First-principles data

According to rigid-ion Morse (force field), Mg4ZnO5 (I4/m) has a lowest zone-center optical phonon frequency (negative if imaginary) of 199.5 cm⁻¹.

According to PET-OMAD-S (machine-learned potential), Sn2SiGe3 (Imm2) has a lowest zone-center optical phonon frequency (negative if imaginary) of 51.80 cm⁻¹.

According to PBEsol, monoclinic La₂ScInO₆ (P2₁/c, no. 14) has a lowest zone-center optical phonon frequency (negative if imaginary) of 81.13 cm⁻¹.

At the r2SCAN+rVV10 level, trigonal ZrPI (P3m1, no. 156) shows a lowest zone-center optical phonon frequency (negative if imaginary) of 91.28 cm⁻¹.

At the PET-OMat-S (machine-learned potential) level, monoclinic RuNiGeSi (P2₁, no. 4) shows a lowest zone-center optical phonon frequency (negative if imaginary) of 109.8 cm⁻¹.

At the PBE level, MoGaSi (P3212) shows a lowest zone-center optical phonon frequency (negative if imaginary) of 108.7 cm⁻¹.

At the SevenNet-0 (machine-learned potential) level, InGaSb2 (P3m1) shows a lowest zone-center optical phonon frequency (negative if imaginary) of 41.33 cm⁻¹.

At the revPBE level, monoclinic Y₂AlSnSi₂ (C2/m, no. 12) shows a lowest zone-center optical phonon frequency (negative if imaginary) of 95.67 cm⁻¹.

At the LDA level, rhombohedral YBiSSe₂ (R3m, no. 160) shows a lowest zone-center optical phonon frequency (negative if imaginary) of 53.13 cm⁻¹.

At the MACE-MPA-0 (machine-learned potential) level, tetragonal Ti₂HfCN₂ (I4/mmm, no. 139) shows a lowest zone-center optical phonon frequency (negative if imaginary) of 167.8 cm⁻¹.

At the PBEsol level, orthorhombic Ti₂TaAl₃ (Pmmm, no. 47) shows a lowest zone-center optical phonon frequency (negative if imaginary) of 72.15 cm⁻¹.

According to MACE-MPA-0 (machine-learned potential), tetragonal Ta₂WRu (P4/mmm, no. 123) has a lowest zone-center optical phonon frequency (negative if imaginary) of 110.5 cm⁻¹.